Computed values

| Crystal | Case | Theory | Remark | Result |
|---|---|---|---|---|
| dehydrated amorphous SiO₂ with strained, exposed Si sites and 1.4 free OH/nm² | O atom (in C5H13AlO; bonded to C and Al, and to Si of the surface) of reacted AlMe2(OiPr) (inserted into a surface Si-O bond), adsorption density 0.69 nm⁻² | HSE06 ΔSCF on r²SCAN+rVV10 geometries | its lab check passed, but had no case like this; one small patch, and a learned potential made the glass; the surface is metastable, as it has a lower form; other products may be lower | O 1s binding energy (referenced to the vacuum level of the adsorbate-free surface, calibrated to one measured line) 539.22 eV; O 1s relative binding energy (substrate line set to zero) 1.06 eV |
| hydroxylated m-HfO₂(1̄11) with terminal and bridging OH coverages of 2.3 and 2.3 nm⁻² | surface O atom (bonded to H and Hf, and to Zr of the adsorbate; 0.1 Å above the adsorbate-free surface's top heavy atom) beside the adsorbed product of the step O-H* + ZrCl4 → O-ZrCl3* + HCl, adsorption density 0.76 nm⁻² | r²SCAN ΔSCF on r²SCAN+rVV10 geometries | its lab check passed, but had no case like this; the product may have lower forms | O 1s binding energy (referenced to the vacuum level of the adsorbate-free surface, calibrated to one measured line) 537.15 eV; O 1s relative binding energy (substrate line set to zero) 1.94 eV; initial-state component of the O 1s binding energy shift with respect to the substrate line 0.99 eV; screening component of the substrate-referenced oxygen 1s binding-energy shift 0.95 eV |